crystal	system	functional	remark	isotropic ¹¹⁵In HFCC [MHz]	principal value of A(¹¹⁵In) with the smallest magnitude [MHz]	middle eigenvalue of the In-115 hyperfine matrix (ordered by magnitude) [MHz]	¹¹⁵In hyperfine interaction along the principal axis of strongest coupling [MHz]
amorphous InGaZnO4 (a-InGaZnO4)	In atom (neighbours O at 2.08, 2.11, 2.12, 2.18 and 2.21 Å; nearest metal Ga at 3.05 Å; 4.46 Å from the defect) at an O vacancy holding one H (charge 0; as H on metal; the missing O was bonded to 1 In, 1 Ga and 1 Zn; nearest metals Ga at 1.9 Å, Zn at 1.9 Å, In at 2.5 Å, Ga at 2.6 Å and In at 2.9 Å)	HSE06 on r²SCAN geometries	not checked against measurements; a learned potential made the glass; it may ionize in a larger cell; this method's Ga and In couplings were 30 to 70% too small in two measured radicals; the isotropic part lacks core polarization; this form is never the stable one in HSE06	92.0	89.0	89.0	98.0